When an Ag atom occupying an Ta site in amorphous TaB2 (mean over sites) is calculated with r²SCAN (remark: not checked against measurements; a learned potential made the glass; some hops end in hardly any well; some hops differ from the host atom's; sites were chosen for an easy hop of the host's atom), the activation energy of the vacancy hop relative to that of Ta itself (difference in barriers minus vacancy binding) is -1.99 eV.